Calculated properties

anatase TiO2 (space group I41/amd), Zn on Ti's site, charge -2, atom: Ti with 6 O at 1.86 to 2.03 Å, 3.0 Å from the defect by r²SCAN → ground-state partial charge on titanium from Bader analysis 2.33 e, Δq_Bader(Ti) relative to the pristine bulk -0.01 e
bare C54-phase TiSi₂(001), surface Ti atom (bonded to H and 7 Si, and to C and Al of the adsorbate; 0.1 Å above the adsorbate-free surface's top heavy atom) beside intact adsorbed AlMe3, coverage 0.64 per nm² by r2SCAN on r2SCAN+rVV10 geometries (remark: the thin slab distorts; the surface is metastable, as it has a lower form; a bond of the surface opens) → Bader effective charge of titanium in the ground state 1.27 e, Bader charge of Ti with the core hole (hole charge included) 0.86 e
bare TiN(100), surface Ti atom (bonded to 5 N, and to C of the adsorbate; 0.2 Å above the adsorbate-free surface's top heavy atom) beside intact adsorbed tricarbonyl(1,3-cyclohexadiene)ruthenium, coverage 0.86 per nm² by r2SCAN on r2SCAN+rVV10 geometries → Bader effective charge of titanium in the ground state 1.82 e, Bader charge of Ti with the core hole (hole charge included) 1.44 e
a-HfO₂ with OH coverage of 6.7 nm⁻², Ti atom (bonded to 4 Cl, and to O of the surface) of intact adsorbed TiCl4, coverage 0.84 per nm² by r2SCAN on r2SCAN+rVV10 geometries (remark: one small patch, and a learned potential made the glass; a bond of the surface opens) → Bader effective charge of titanium in the ground state 2.08 e, Bader charge of Ti with the core hole (hole charge included) 1.84 e, adsorbate's uptake of Bader electrons in response to core ionisation (overstates the charge transfer) 0.45
amorphous HfO₂ sandwiched between TiN(001) electrodes, Ti atom (bonded to 5 N at 2.07 to 2.16 Å and 1 O at 2.11 Å; in the electrode's outer plane) in a stack by r²SCAN (remark: one small model of the interface; the stack has a lower, rebuilt form) → Bader atomic charge Q_B(Ti) in the electronic ground state 1.94 e
TiN(001)/amorphous ZrO₂/TiN(001) with an excess of 5.2 O atoms nm⁻², Ti atom (bonded to 6 N at 2.07 to 2.16 Å; 4.3 Å into the electrode from the electrode's outer plane) in a stack by r²SCAN (remark: one small model of the interface) → Bader atomic charge Q_B(Ti) in the electronic ground state 1.82 e
amorphous HfO2 and amorphous SiO2 between TiN(001) electrodes with 1.7 more O per nm², Ti atom (bonded to 6 N at 2.09 to 2.13 Å; 4.2 Å into the electrode from the electrode's outer plane against the amorphous SiO2) in a stack by r²SCAN (remark: one small model of the interface) → Bader atomic charge Q_B(Ti) in the electronic ground state 1.83 e
(001)-oriented monoclinic HfO₂ between (001)-oriented Ti₃AlC electrodes, Ti atom (bonded to 1 O at 2.32 Å, 3 Al at 2.73 to 3.07 Å and 4 Ti at 2.89 to 3.00 Å; 2.3 Å from the defect's centre; 0.3 Å outside the electrode's outer plane) at a C vacancy (2.0 Å into the electrode from the electrode's outer plane) in a stack by r²SCAN (remark: one small model of the interface; the stack's own moments are left out) → Bader atomic charge Q_B(Ti) in the electronic ground state 0.73 e
cubic ZrN (space group Fm3̄m, no. 225), Ti_Zr by r²SCAN → Bader charge on Ti 1.73 e, Ti site moment, m(Ti) 0.0 μB, defect relaxation volume -4.4 Å³, shortest titanium-nitrogen distance 2.24 angstrom
one Ti atom on unsupported 1H-MoS₂ monolayer with three S columns removed around a single ring, where it lands by r2SCAN+rVV10 → Bader charge on the Ti atom 1.15 e, atomic moment of titanium by Hirshfeld analysis 0.16 μB, total spin moment M_tot 0 μB, distance of closest approach between Ti and Mo atoms 2.51 angstrom, distance of closest approach between Ti and S atoms 2.53 angstrom
Ti interstitial in a-W₄N, relaxed from the largest voids, mean over sites by r²SCAN (remark: a learned potential made the glass) → Bader partial charge of titanium at the transition state of the lowest-activation-energy hop 1.30 e, volume enclosed by the zero-flux surfaces around Ti at the lowest-barrier hop's saddle point 9.5 Å³, magnetic moment of Ti at the saddle point of the lowest-barrier hop 0.0 μB, minimum Ti–neighbour separation at the saddle point of the most facile hop 2.05 angstrom
orthorhombic MoN (space group Pnma, no. 62), Ti diffusion via vacancies, on Mo's site, paired with a vacancy of Mo, axes b < c < a by r²SCAN → Bader atomic charge of titanium in the transition-state configuration 1.78 e, magnetic moment of Ti at the transition state 0.02 μB, transition-state relaxation volume -2.5 Å³, shortest Ti-N interatomic distance at the saddle point 1.99 angstrom
Si (space group Fd-3m), cleavage through a sheet of Ti on Si sites in the (111) plane, 1.95 Ti per nm² or 1 per 4 primitive cells of the plane, neutral cell, cut between atomic planes 2.36 Å apart, with Ti in the crystal before cleaving by r²SCAN → Bader charge on Ti 1.25 e, shortest titanium-silicon distance 2.492 angstrom, elongation along the sheet normal 0.12 angstrom
cubic Al₃Sc (space group Pm3̄m, no. 221), titanium on an aluminum site at an antiphase domain boundary lying on (111), with a shift of 1/2[1-10] by r²SCAN → titanium Bader net charge at the nearest site to the fault plane 0.65 e, nearest-neighbor distance of Ti on the site nearest the fault plane 2.812 angstrom, net atomic charge of Ti from Bader analysis, far from the fault 0.69 e, nearest-neighbor distance of Ti far from the fault 2.857 angstrom, defect relaxation volume away from the fault, in the bulk-like region 5.7 Å³